Calculated properties

Q: What does GGA-PBEsol give for trigonal SnGeSi2O8 [No. 156] (remark: doubtful)?
A: The directional harmonic mean hole mass ⟨1/mh*⟩⁻¹ is 1.998 m0.